DFT results

1. diamond cubic Si (Fd-3m), Zn on Si's site next to interstitial Na, charge 0, spin 1/2, about Cs symmetry, nucleus: Si with 4 Si at 2.35 to 2.36 Å, 3.75 Å from the atom with the most spin, mean of 2 alike: HSE06 (remark: probably depends on the cell's size; the isotropic part lacks core polarization) ²⁹Si isotropic hf coupling (Axx + Ayy + Azz)/3 -14.6 MHz, anisotropic ²⁹Si hyperfine constant b (A∥ = a + 2b) -5.18 MHz
2. α-quartz silica, zirconium-oxygen pair (Zr_Si–O_i), charge -1, spin 1/2, about C1 symmetry, nucleus: Si with 4 O at 1.59 to 1.63 Å, 2.92 Å from the atom with the most spin: PBEsol on HSE06 geometries (remark: the isotropic part lacks core polarization) ²⁹Si isotropic hf coupling (Axx + Ayy + Azz)/3 1.40 MHz, anisotropic ²⁹Si hyperfine constant b (A∥ = a + 2b) -0.43 MHz
3. 4H-SiC (P63mc), Mg on Si's site next to P on C's site, 4H polytype, charge +1, spin 1, on the quasi-cubic site of C and the quasi-cubic site of Si, about Cs symmetry, nucleus: Si with 4 C at 1.85 to 1.88 Å, 1.85 Å from the atom with the most spin, mean of 2 alike, the lower in isotropic coupling's size of 2 such: PBEsol on HSE06 geometries (remark: the isotropic part lacks core polarization) ²⁹Si isotropic hf coupling (Axx + Ayy + Azz)/3 9.17 MHz, anisotropic ²⁹Si hyperfine constant b (A∥ = a + 2b) -0.16 MHz
4. ZrSiO4 (I41/amd), F on O's site next to a vacancy of Zr, charge 0, spin 1/2, about C1 symmetry, nucleus: Si with 4 O at 1.60 to 1.69 Å, 1.69 Å from the atom with the most spin: PBEsol on HSE06 geometries (remark: this charge is never the stable one; the isotropic part lacks core polarization) ²⁹Si isotropic hf coupling (Axx + Ayy + Azz)/3 29.2 MHz, anisotropic ²⁹Si hyperfine constant b (A∥ = a + 2b) -0.67 MHz